Crystal  Symmetry  System  Theory  Remark  Result
Ag2CuPTe4  #82  cadmium-for-silver substitution (Cd_Ag) (site 2 of 2), 1 in 8  optB88-vdW  doubtful: it includes the strain energy of another functional's geometry  substitution energy -0.57 eV
MgTi3O6  -  film with its surfaces parallel to the (11-20) planes, about 8 Å thick (on the ordered crystal's own axes), with C for the outermost O  HISS  -  IP 5.52 eV
CePdIn4  #63  -  r²SCAN  -  magnetization M 0.20 μB/atom
ScVO4  P2/c  (010) surface, 10.4 Å film  r²SCAN  -  IP 7.94 eV
ScAl2Si2  #164  (10-11) slab, 9.3 Å film  r2SCAN+rVV10  -  E_vac − EF 3.72 eV
TaNbC  #156  (11-20) slab, 6.2 Å film  r²SCAN  -  DOS near EF (about ±0.2 eV) 0.852 states/eV per atom
Sc6AgTe2  P-62m  -  GGA-PBEsol  -  frequency of the lowest Γ-point optical mode (negative values denote imaginary frequencies) 82.60 cm⁻¹
SrPd2Al  #59  (100) slab, 8.6 Å film  HSE03  -  DOS near EF (about ±0.2 eV) 0.341 states/eV per atom